Calculated properties

| crystal | system | method | remark | bond length d(O-Cu) [Å] |
|---|---|---|---|---|
| bare Cu2O(111) | surface O atom (bonded to 3 Cu; level with the surface's top heavy atom; one of 4 alike) | r2SCAN+rVV10 | another termination may be more stable; the surface is metastable, as it has a lower form | 1.80 |